Simulation summary

HSE06 predicts that a Liᵢ center in zinc-blende cadmium(II) sulfide in F4̄3m has a distance from the Li atom to its nearest neighbour, S (charge +1) of 2.46 Å. DD-RSH-CAM predicts that a Li(Zn) center in cubic zinc(II) sulfide has a distance from the Li atom to its nearest neighbour, S (charge +1) of 2.22 Å, a displacement of the Li atom from the lattice site (charge +1) of 0.58 Å, a distance from the Li atom to its nearest neighbour, S (charge -1) of 2.31 Å and a displacement of the Li atom from the lattice site (charge -1) of 0.04 Å. HSE06 gives a Li(Hf) center in 1T-hafnium disulphide (remark: this charge state isn't settled) a distance from the Li atom to its nearest neighbour, S (charge +2) of 2.27 Å, a displacement of the Li atom from the lattice site (charge +2) of 0.57 Å, a distance from the Li atom to its nearest neighbour, S (charge +1) of 2.30 Å, a displacement of the Li atom from the lattice site (charge +1) of 0.55 Å, a distance from the Li atom to its nearest neighbour, S (charge -1) of 2.36 Å and a displacement of the Li atom from the lattice site (charge -1) of 0.47 Å.